α-cristobalite SiO2(101) with 4.9 single silanols per nm², band of the Si-O stretch of OH bonded to Si (mixed with the motion of the slab's own bonds; the higher in wavenumber of 2 such; one mode per cell) at the reacting site after the step Ge-O-H* + HfCl4 → Ge-O-HfCl3* + HCl (earlier: GeCl4 binds at O-H and loses Cl as HCl, then H2O replaces the grafted group's Cl with OH, releasing HCl (three times)), 1.6 nm² cell by rev-vdW-DF2 (remark: not checked against measurements; the product may have lower forms) → infrared band strength per cell for out-of-plane polarisation 63 km/mol